When an Y atom occupying an Ti site in amorphous TiN (mean over sites) is calculated with PBEsol on r2SCAN geometries (remark: not checked against measurements; a learned potential made the glass; sites were chosen for an easy hop of the host's atom), the binding energy to a neighbouring Ti vacancy (positive if they attract) is 0.31 eV, the barrier to hop into a neighbouring Ti vacancy is 1.01 eV and the activation energy of the vacancy hop relative to Ti's own (barrier difference less binding) is -0.69 eV.
When an Au atom occupying an Ti site in amorphous Ti<sub>42</sub>Si<sub>8</sub>N<sub>50</sub> (mean over sites) is calculated with PBEsol on r2SCAN geometries (remark: not checked against measurements; a learned potential made the glass; some hops differ from the host atom's; some hops don't start from their lowest state; sites were chosen for an easy hop of the host's atom), the binding energy to a neighbouring Ti vacancy (positive if they attract) is 0.23 eV.
We ran PBEsol on r2SCAN geometries on an Al atom occupying an Ti site in amorphous Ti<sub>47</sub>N<sub>33</sub>O<sub>20</sub> (mean over sites) (remark: not checked against measurements; a learned potential made the glass; some hops differ from the host atom's; sites were chosen for an easy hop of the host's atom) and found that its binding energy to a neighbouring Ti vacancy (positive if they attract) is 0.25 eV and its activation energy of the vacancy hop relative to Ti's own (barrier difference less binding) is -0.90 eV.
When Y on Ti's site in amorphous Ti42C17N41 (mean over sites) is calculated with PBEsol on r2SCAN geometries (remark: not checked against measurements; a learned potential made the glass; some hops differ from the host atom's; sites were chosen for an easy hop of the host's atom), the binding energy to a neighbouring Ti vacancy (positive if they attract) is 0.86 eV.
We ran PBEsol on r2SCAN geometries on an Li atom occupying an Ti site in amorphous Ti<sub>42</sub>C<sub>17</sub>N<sub>41</sub> (mean over sites) (remark: not checked against measurements; a learned potential made the glass; only 2 sites gave a value; sites were chosen for an easy hop of the host's atom) and found that its binding energy to a neighbouring Ti vacancy (positive if they attract) is -0.03 eV, its barrier to hop into a neighbouring Ti vacancy is 0.37 eV and its activation energy of the vacancy hop relative to Ti's own (barrier difference less binding) is -0.99 eV.
We ran PBEsol on r2SCAN geometries on an Ag atom occupying an Ti site in amorphous Ti<sub>35</sub>Al<sub>15</sub>N<sub>50</sub> (mean over sites) (remark: not checked against measurements; a learned potential made the glass; only 1 site gave a value; sites were chosen for an easy hop of the host's atom) and found that its binding energy to a neighbouring Ti vacancy (positive if they attract) is 0.48 eV and its barrier to hop into a neighbouring Ti vacancy is 0.84 eV.
When an Au atom occupying an Ti site in amorphous Ti<sub>42</sub>C<sub>17</sub>N<sub>41</sub> (mean over sites) is calculated with r²SCAN (remark: not checked against measurements; a learned potential made the glass; some hops differ from the host atom's; some hops don't start from their lowest state; sites were chosen for an easy hop of the host's atom), the binding energy to a neighbouring Ti vacancy (positive if they attract) is 0.40 eV.
We ran PBEsol on r2SCAN geometries on an Mo atom occupying an Ti site in amorphous Ti<sub>42</sub>Si<sub>8</sub>N<sub>50</sub> (mean over sites) (remark: not checked against measurements; a learned potential made the glass; sites were chosen for an easy hop of the host's atom) and found that its binding energy to a neighbouring Ti vacancy (positive if they attract) is 0.14 eV and its barrier to hop into a neighbouring Ti vacancy is 1.63 eV.
When an Na atom occupying an Ti site in amorphous Ti<sub>42</sub>Si<sub>8</sub>N<sub>50</sub> (mean over sites) is calculated with PBEsol on r2SCAN geometries (remark: not checked against measurements; a learned potential made the glass; some hops differ from the host atom's; some hops don't start from their lowest state; sites were chosen for an easy hop of the host's atom), the binding energy to a neighbouring Ti vacancy (positive if they attract) is -0.34 eV.
We ran PBEsol on r2SCAN geometries on B on Ti's site in amorphous Ti42C17N41 (mean over sites) (remark: not checked against measurements; a learned potential made the glass; some hops differ from the host atom's; sites were chosen for an easy hop of the host's atom) and found that its binding energy to a neighbouring Ti vacancy (positive if they attract) is 0.36 eV and its activation energy of the vacancy hop relative to Ti's own (barrier difference less binding) is 0.57 eV.
When an Ir atom occupying an Ti site in amorphous Ru<sub>50</sub>Ti<sub>50</sub> (mean over sites) is calculated with PBEsol on r2SCAN geometries (remark: not checked against measurements; a learned potential made the glass; only 1 site gave a value; sites were chosen for an easy hop of the host's atom), the binding energy to a neighbouring Ti vacancy (positive if they attract) is 0.04 eV and the barrier to hop into a neighbouring Ti vacancy is 1.48 eV.
We ran PBEsol on r2SCAN geometries on an Rh atom occupying an Ti site in amorphous Ti<sub>42</sub>C<sub>17</sub>N<sub>41</sub> (mean over sites) (remark: not checked against measurements; a learned potential made the glass; sites were chosen for an easy hop of the host's atom) and found that its binding energy to a neighbouring Ti vacancy (positive if they attract) is 0.00 eV, its barrier to hop into a neighbouring Ti vacancy is 0.98 eV and its activation energy of the vacancy hop relative to Ti's own (barrier difference less binding) is -0.20 eV.
We ran RPBE on r2SCAN geometries on an Ag atom occupying an Ti site in amorphous TiN (mean over sites) (remark: not checked against measurements; a learned potential made the glass; some hops differ from the host atom's; sites were chosen for an easy hop of the host's atom) and found that its binding energy to a neighbouring Ti vacancy (positive if they attract) is -0.09 eV.
We ran PBEsol on r2SCAN geometries on Ru on Ti's site in amorphous TiB2 (mean over sites) (remark: not checked against measurements; a learned potential made the glass; some hops differ from the host atom's; sites were chosen for an easy hop of the host's atom) and found that its binding energy to a neighbouring Ti vacancy (positive if they attract) is 0.01 eV and its activation energy of the vacancy hop relative to Ti's own (barrier difference less binding) is -0.09 eV.
We ran PBEsol on r2SCAN geometries on an Sn atom occupying an Ti site in amorphous TiSi (mean over sites) (remark: not checked against measurements; a learned potential made the glass; some hops differ from the host atom's; sites were chosen for an easy hop of the host's atom) and found that its binding energy to a neighbouring Ti vacancy (positive if they attract) is 0.08 eV.
When an P atom occupying an Ti site in amorphous TiN (mean over sites) is calculated with r²SCAN (remark: not checked against measurements; a learned potential made the glass; some hops differ from the host atom's; only 2 sites gave a value; sites were chosen for an easy hop of the host's atom), the binding energy to a neighbouring Ti vacancy (positive if they attract) is 0.50 eV and the activation energy of the vacancy hop relative to Ti's own (barrier difference less binding) is -0.15 eV.
When an Si atom occupying an Ti site in amorphous Ti<sub>38</sub>B<sub>25</sub>N<sub>37</sub> (mean over sites) is calculated with r²SCAN (remark: not checked against measurements; a learned potential made the glass; some hops don't start from their lowest state; sites were chosen for an easy hop of the host's atom), the binding energy to a neighbouring Ti vacancy (positive if they attract) is 0.32 eV, the barrier to hop into a neighbouring Ti vacancy is 1.03 eV and the activation energy of the vacancy hop relative to Ti's own (barrier difference less binding) is -0.49 eV.
We ran r²SCAN on an Ag atom occupying an Ti site in amorphous Ti<sub>47</sub>N<sub>33</sub>O<sub>20</sub> (mean over sites) (remark: not checked against measurements; a learned potential made the glass; some hops don't start from their lowest state; some hops differ from the host atom's; sites were chosen for an easy hop of the host's atom) and found that its binding energy to a neighbouring Ti vacancy (positive if they attract) is 0.17 eV.
When an Au atom occupying an Ti site in amorphous TiN (mean over sites) is calculated with r²SCAN (remark: not checked against measurements; a learned potential made the glass; some hops differ from the host atom's; some hops don't start from their lowest state; sites were chosen for an easy hop of the host's atom), the binding energy to a neighbouring Ti vacancy (positive if they attract) is -0.24 eV.
We ran RPBE on r2SCAN geometries on Rh on Ti's site in amorphous Ti47N33O20 (mean over sites) (remark: not checked against measurements; a learned potential made the glass; some hops don't start from their lowest state; sites were chosen for an easy hop of the host's atom) and found that its binding energy to a neighbouring Ti vacancy (positive if they attract) is -0.34 eV, its barrier to hop into a neighbouring Ti vacancy is 0.67 eV and its activation energy of the vacancy hop relative to Ti's own (barrier difference less binding) is 0.06 eV.
We ran PBEsol on r2SCAN geometries on Bi on Ti's site in amorphous Ti42C17N41 (mean over sites) (remark: not checked against measurements; a learned potential made the glass; some hops differ from the host atom's; sites were chosen for an easy hop of the host's atom) and found that its binding energy to a neighbouring Ti vacancy (positive if they attract) is 1.11 eV and its activation energy of the vacancy hop relative to Ti's own (barrier difference less binding) is -1.88 eV.
When an Ge atom occupying an Ti site in amorphous Ti<sub>42</sub>C<sub>17</sub>N<sub>41</sub> (mean over sites) is calculated with r²SCAN (remark: not checked against measurements; a learned potential made the glass; some hops differ from the host atom's; sites were chosen for an easy hop of the host's atom), the binding energy to a neighbouring Ti vacancy (positive if they attract) is 0.71 eV.
When V on Ti's site in amorphous TiN (mean over sites) is calculated with RPBE on r2SCAN geometries (remark: not checked against measurements; a learned potential made the glass; sites were chosen for an easy hop of the host's atom), the binding energy to a neighbouring Ti vacancy (positive if they attract) is 0.03 eV, the barrier to hop into a neighbouring Ti vacancy is 1.20 eV and the activation energy of the vacancy hop relative to Ti's own (barrier difference less binding) is 0.03 eV.
We ran RPBE on r2SCAN geometries on an Ir atom occupying an Ti site in amorphous TiN (mean over sites) (remark: not checked against measurements; a learned potential made the glass; some hops don't start from their lowest state; some hops differ from the host atom's; sites were chosen for an easy hop of the host's atom) and found that its binding energy to a neighbouring Ti vacancy (positive if they attract) is -0.38 eV and its activation energy of the vacancy hop relative to Ti's own (barrier difference less binding) is -0.30 eV.